Computed values

HgCdAsBr [Pmma] by r2SCAN+rVV10 → density 6.38 g/cm³, atomization energy per atom 2.07 eV atom⁻¹
Cu1 Sn1 Zr1 [Pnma, No. 62] by r2SCAN, from the Fermi surface → mean intraband plasma frequency 3.17 eV
Nb1 O5 P1 [P4/n, No. 85] by r²SCAN → density 4.00 g/cm³, formation energy with respect to competing phases -37 meV per atom, atomization energy per atom 6.12 eV atom⁻¹
Mo4 W3 [I4/mmm, No. 139] by r²SCAN → net magnetization 0.0 Bohr magnetons per atom
Mg1 O4 Te1 [P2/c, No. 13] by r²SCAN → mean atomic volume 11 Å³/atom
ordered Hf<sub>0.5</sub>Ti<sub>0.5</sub>N [P4/mmm, No. 123] by r2SCAN+rVV10 → polarization-dependent reflectance difference (633 nm) 5 points
C3 N6 Sm2 [R-3c, No. 167] by HSE → density 3.62 g/cm³, formation energy with respect to competing phases 7 meV per atom
Cd1 Rb1 Tb1 Te3 [Cmcm, No. 63] by r2SCAN+rVV10 → bulk modulus B 23 GPa